crystal	system	theory	remark	result
vitreous ZnSnO3	reaction Zn-O + NH3 → Zn-NH2 + H-O of one molecule with one Zn-O bond, attack on Zn in one ZnO6 unit, breaking a representative 2.1 Å bond to O with 3 Zn and 1 Sn neighbors at 89°, 107° and 148° to that bond	rev-vdW-DF2 on r2SCAN+rVV10 geometries	barely checked against measurements; a learned potential made the glass; other bonds change too; probably about 0.2 eV too low, to judge by coupled cluster on molecules; the search is unsure in glasses with a metal; the energy may include a settling of the glass	transition-state energy relative to the gas-phase molecule and pristine glass 1.91 eV
a Ge dangling bond (backed by two Si and one Ge) with added F near the interface of SiO2 on relaxed Si0.5Ge0.5(001)	0.6 Å into the Si0.5Ge0.5 from interface 2	DFT (r2SCAN)	one site in one model; the site was built around H, so may be tight; a lower structure may be missing; not checked against measurements	detachment energy of fluorine as a free atom, with the charge state staying at 0 4.74 eV; E_b vs. free F atom (E_F = E_V of Si0.5Ge0.5, positive when bound) 4.74 eV; energy released on binding a free F atom with the Fermi level in the middle of the Si0.5Ge0.5 band gap 4.70 eV; F binding energy E_b (free-atom reference, positive if bound, E_F at the Si0.5Ge0.5 CBM) 4.41 eV
monoclinic Ga2O3	gold at the gallium position, charge -1, spin 1/2, on the Ga site with 6 O at a mean 2.00 Å, about C1 symmetry, nucleus: Au with 5 O at 2.09 to 2.42 Å, part of the defect and with the most spin	PBEsol on HSE06 geometries	transition-metal guests' couplings missed their lab check; the orbital term is left out, and may be large	A_iso(¹⁹⁷Au) -121 MHz; dipolar part T of the ¹⁹⁷Au hyperfine coupling (A∥ = a_iso + 2T) -23.7 MHz
protonolysis reaction SiHCl2N(CH3)2(g) + HCl(g) → SiCl3N(CH3)2(g) + H2(g)	-	CCSD(T)//ωB97X-D3(BJ)	-	ΔH_rxn at 298 K -79.1 kJ mol⁻¹
splitting of the silicon model compound Si(OH)3-SiH2F at the Si-Si bond by the F⁻ anion in water	3 additional explicit water molecules, 1 M etchant, associative mechanism	LC-ωPBE-D3(BJ)/SMD//B3LYP-D4	this method missed its lab check	Gibbs free energy of the reactant complex relative to the separated reactants at 25 °C 16.9 kJ mol⁻¹; Gibbs free energy change at 25 °C from the separated reactants to transition state 1 (Si-F bond-forming step) 38.8 kJ mol⁻¹; ΔG(separated reactants → intermediate adduct) at 25 °C 27.1 kJ mol⁻¹; G_rel(TS2) for Si-Si scission and H transfer (T = 25 °C, isolated reactants = 0) 70.4 kJ mol⁻¹; Gibbs energy ΔG of the post-reactive complex relative to the reactants at infinite separation (25 °C) -78.9 kJ mol⁻¹
isolated Ga adatom on Au(100)	-	r2SCAN+rVV10	-	nearest-neighbour distance to Au at the saddle point for the most facile hop 2.49 angstrom; height h at the TS of the most favorable hop, above the top atom of the clean surface 1.94 angstrom; Bader charge at the saddle point of the lowest-barrier hop 0.56 e; magnitude of the adatom's Hirshfeld spin moment at the transition state of the lowest-barrier hop 0.00 μB
amorphous indium-gallium oxide (1:5 In:Ga)	O atom (bonded to 1 In and 2 Ga; 3.15 Å from the defect) at an O vacancy holding one H (charge +1; as H on metal; the missing O was bonded to 1 In and 2 Ga; nearest metals Ga at 1.9 Å, Ga at 2.1 Å, In at 2.2 Å, Ga at 3.6 Å and Ga at 3.6 Å)	HSE06 on r2SCAN geometries	such values missed their lab check; a learned potential made the glass; the sign means little, as η is near 1	nuclear quadrupole coupling constant C_Q of ¹⁷O 5.68 MHz
structural model 3 of SiO2 on (001)-oriented Si	O atom (bonded to 2 Si at 1.60 Å with an angle of 156°; 3.2 Å from the defect's centre; 4.6 Å into the amorphous SiO2 from the other interface) at an O dangling bond (backed by one Si) with Cl in place of the O (charge 0; 5.5 Å into the amorphous SiO2 from the interface) in a stack	PBEsol ΔSCF on HSE06 geometries	atoms' shifts narrowly missed their lab check; one small model of the interface	O 1s chemical shift relative to the same atom in the absence of the defect -0.38 eV; initial-state part of the defect-induced O 1s BE shift (same atom, with vs. without the defect) -0.45 eV; ΔE_B^final(O 1s), screening term only, vs. the same atom without the defect 0.07 eV
amorphous In-Ga-Zn oxide (In:Ga:Zn = 1:4:1)	O atom (neighbours Ga at 1.84 Å (which has 4 O), Ga at 1.97 Å (3 O), In at 2.14 Å (6 O); 2.52 Å from the defect) at an O vacancy with one H 2.6 Å away (charge -1; as H on metal; the missing O was bonded to 1 In and 2 Ga; the metals nearest to the vacant site are Ga at 1.4 Å, In at 1.9 Å, Ga at 2.1 Å, Zn at 3.1 Å and Ga at 3.4 Å)	LAK on r2SCAN geometries	such values missed their lab check; a learned potential made the glass; metals trap two of the electrons, and in HSE06 such forms are almost never as stable as charge +1	nuclear quadrupole coupling constant C_Q of ¹⁷O 5.29 MHz; EFG asymmetry parameter η 0.30
clean (2×2)-reconstructed InN(0001) with indium adatoms	reaction GeH4(g) → GeH3* + H* (dissociative adsorption; GeH3 goes to the In rest atom and H to the In adatom) at an adatom and the nearest rest atom (bare In and bare In), in-plane supercell area 1.30 nm²	r2SCAN+rVV10	not checked against measurements; its electronic state is in doubt; the path was followed in a higher electronic state; the surface has already gained unpaired spins	adsorption energy prior to reaction, negative for binding -0.44 eV
Ar at the coincidence interface of Mo(110) with TiN(001)	substituting for Mo 1.0 Å from the interface plane, one solute atom per 0.84 nm², matched at 12:10 surface cells, rotated by 26.2°, TiN strained by -1.9% and -4.1%	DFT (r2SCAN)	not checked against measurements; an idealized interface, with no sites tried inside the TiN	solute segregation energy, referenced to a substitutional site in bulk Mo (negative values favour segregation) -3.05 eV
a-SiO2-coated a-InGaZnO4	O vacancy with added Cl (charge +1; 3.3 Å into the amorphous InGaZnO4 from the interface; nearest its centre are Cl at 0.0 Å, Zn at 2.4 Å and Ga at 2.4 Å) in a stack	PBEsol on HSE06 geometries	atoms' shifts narrowly missed their lab check; one small model of the interface; includes a wider rearrangement of the stack	defect-induced initial-state Zn 2p CLS of a single atom at 2.4 Å from the centre of the defect 0.69 eV; defect-induced initial-state Ga 2p CLS of a single atom at 2.4 Å from the centre of the defect 0.62 eV; defect-induced initial-state In 3d CLS of a single atom at 2.5 Å from the centre of the defect 0.22 eV; defect-induced initial-state O 1s CLS of a single atom at 2.6 Å from the centre of the defect 0.61 eV; defect-induced initial-state O 1s CLS of a single atom at 2.7 Å from the centre of the defect 0.43 eV; defect-induced initial-state O 1s CLS of a single atom at 2.9 Å from the centre of the defect 0.45 eV